Computed values

PBEsol gives Ca₂Mg₂AsSe₂Cl (space group Imm2) a static relative permittivity of 28.4.

r2SCAN predicts that scheelite CaWO₄ (+1.5% equibiaxial strain in (001)) has a strain-induced change in total energy of 3.130 meV/atom and an average in-plane stress (tensile positive) of 2.478 GPa.

HSE06 gives MgCd₂Zn₂Te₅ (space group R3m) a computed band gap of 1.89 eV.

PET-OMat-S (machine-learned potential) gives GePb3C3Sn (space group Amm2) a VRH shear modulus G of 35.19 GPa, a VRH Young's modulus of 89.47 GPa, a Poisson's ratio from the Hill-averaged bulk and shear moduli of 0.271, a longitudinal sound velocity v_l (polycrystalline) of 3.715 km/s, a polycrystalline transverse sound velocity of 2.082 km/s and a Debye temperature from elastic constants of 247.3 K.